Computed values

ZnBeSe2 (space group Pmn21)
functional: DFT (r2SCAN)
Pugh ratio (K/G): 1.75
speed of sound (longitudinal): 5.08 km s⁻¹
transverse acoustic velocity: 2.89 km s⁻¹
average speed of sound: 3.22 km s⁻¹
Debye temperature: 354 K
minimum lattice thermal conductivity κ_min: 0.83 W/m·K

RuTeSe (space group P21/c)
functional: DFT (r2SCAN)
Pugh ratio (K/G): 1.56
speed of sound (longitudinal): 5.33 km s⁻¹
transverse acoustic velocity: 3.13 km s⁻¹
average speed of sound: 3.47 km s⁻¹
Debye temperature: 377 K
minimum lattice thermal conductivity κ_min: 0.86 W/m·K

Zr3MnAl3Ge2 (space group P-62m)
functional: DFT (r2SCAN)
remark: metallic, and in good metals electrons carry most of the heat
Pugh ratio (K/G): 1.52
speed of sound (longitudinal): 6.23 km s⁻¹
transverse acoustic velocity: 3.69 km s⁻¹
average speed of sound: 4.09 km s⁻¹
Debye temperature: 472 K
minimum lattice thermal conductivity κ_min: 1.1 W/m·K

HgMn(SCN)4 (space group I-4)
functional: DFT (r2SCAN)
Pugh ratio (K/G): 2.00
speed of sound (longitudinal): 2.27 km s⁻¹
transverse acoustic velocity: 1.24 km s⁻¹
average speed of sound: 1.39 km s⁻¹
Debye temperature: 151 K
minimum lattice thermal conductivity κ_min: 0.36 W/m·K

HfZn2In (space group P4/mmm)
functional: DFT (r2SCAN)
remark: metallic, and in good metals electrons carry most of the heat
Pugh ratio (K/G): 1.64
speed of sound (longitudinal): 4.41 km s⁻¹
transverse acoustic velocity: 2.55 km s⁻¹
average speed of sound: 2.83 km s⁻¹
Debye temperature: 324 K
minimum lattice thermal conductivity κ_min: 0.78 W/m·K

Ni2AuAl3 (space group P4/mmm)
functional: DFT (r2SCAN)
remark: metallic, and in good metals electrons carry most of the heat
Pugh ratio (K/G): 2.81
speed of sound (longitudinal): 5.39 km s⁻¹
transverse acoustic velocity: 2.65 km s⁻¹
average speed of sound: 2.97 km s⁻¹
Debye temperature: 375 K
minimum lattice thermal conductivity κ_min: 1.1 W/m·K

monoclinic Li2SO4
functional: DFT (r2SCAN)
Pugh ratio (K/G): 2.19
speed of sound (longitudinal): 5.40 km s⁻¹
transverse acoustic velocity: 2.87 km s⁻¹
average speed of sound: 3.21 km s⁻¹
Debye temperature: 422 K
minimum lattice thermal conductivity κ_min: 1.2 W/m·K

Y5Ni2Bi (space group I4/mcm)
functional: DFT (r2SCAN)
remark: metallic, and in good metals electrons carry most of the heat
Pugh ratio (K/G): 2.83
speed of sound (longitudinal): 3.80 km s⁻¹
transverse acoustic velocity: 1.86 km s⁻¹
average speed of sound: 2.09 km s⁻¹
Debye temperature: 213 K
minimum lattice thermal conductivity κ_min: 0.49 W/m·K

CaBiFeO5 (space group P21/c)
functional: r2SCAN+U
Pugh ratio (K/G): 2.41
speed of sound (longitudinal): 5.08 km s⁻¹
transverse acoustic velocity: 2.63 km s⁻¹
average speed of sound: 2.94 km s⁻¹
Debye temperature: 352 K
minimum lattice thermal conductivity κ_min: 0.93 W/m·K

Sc3Co2In4 (space group P-6)
functional: DFT (r2SCAN)
remark: metallic, and in good metals electrons carry most of the heat
Pugh ratio (K/G): 1.61
speed of sound (longitudinal): 4.69 km s⁻¹
transverse acoustic velocity: 2.73 km s⁻¹
average speed of sound: 3.03 km s⁻¹
Debye temperature: 338 K
minimum lattice thermal conductivity κ_min: 0.79 W/m·K

Sc6Sn2CO (space group Fm-3m)
functional: DFT (r2SCAN)
remark: metallic, and in good metals electrons carry most of the heat
Pugh ratio (K/G): 1.44
speed of sound (longitudinal): 6.43 km s⁻¹
transverse acoustic velocity: 3.86 km s⁻¹
average speed of sound: 4.27 km s⁻¹
Debye temperature: 485 K
minimum lattice thermal conductivity κ_min: 1.1 W/m·K

Ta4SnB3 (space group P63/mmc)
functional: DFT (r2SCAN)
remark: metallic, and in good metals electrons carry most of the heat
Pugh ratio (K/G): 1.63
speed of sound (longitudinal): 5.45 km s⁻¹
transverse acoustic velocity: 3.16 km s⁻¹
average speed of sound: 3.51 km s⁻¹
Debye temperature: 433 K
minimum lattice thermal conductivity κ_min: 1.1 W/m·K

ScPtCu4 (space group F-43m)
functional: DFT (r2SCAN)
remark: metallic, and in good metals electrons carry most of the heat
Pugh ratio (K/G): 2.78
speed of sound (longitudinal): 4.83 km s⁻¹
transverse acoustic velocity: 2.38 km s⁻¹
average speed of sound: 2.68 km s⁻¹
Debye temperature: 336 K
minimum lattice thermal conductivity κ_min: 0.95 W/m·K

Sc4CSe2 (space group Cmmm)
functional: DFT (r2SCAN)
remark: metallic, and in good metals electrons carry most of the heat
Pugh ratio (K/G): 1.37
speed of sound (longitudinal): 5.83 km s⁻¹
transverse acoustic velocity: 3.55 km s⁻¹
average speed of sound: 3.92 km s⁻¹
Debye temperature: 425 K
minimum lattice thermal conductivity κ_min: 0.95 W/m·K

Zr3VPd12 (space group P4/mmm)
functional: DFT (r2SCAN)
remark: metallic, and in good metals electrons carry most of the heat
Pugh ratio (K/G): 2.09
speed of sound (longitudinal): 5.32 km s⁻¹
transverse acoustic velocity: 2.88 km s⁻¹
average speed of sound: 3.21 km s⁻¹
Debye temperature: 382 K
minimum lattice thermal conductivity κ_min: 0.98 W/m·K

La3Cu2Si3 (space group Cmcm)
functional: DFT (r2SCAN)
remark: metallic, and in good metals electrons carry most of the heat
Pugh ratio (K/G): 1.96
speed of sound (longitudinal): 4.65 km s⁻¹
transverse acoustic velocity: 2.56 km s⁻¹
average speed of sound: 2.86 km s⁻¹
Debye temperature: 301 K
minimum lattice thermal conductivity κ_min: 0.68 W/m·K